First-principles data

fluorinated α-Al2O3(0001) (5.1 terminal + 5.1 bridging F nm⁻²), recoil ejection of F from the surface, T = 0 K, cell area A = 1.37 nm², outward recoil ⊥ surface, F bound to 3 substrate Al atoms, height −2.33 Å relative to the topmost atom by DFT (r2SCAN) -> mean length of its F-Al bonds to the surface (before the kick) 1.95 Å, Bader charge of the kicked F (before the kick) -0.92 e, mean Bader charge of the Al bonded to it (before the kick) 2.51 e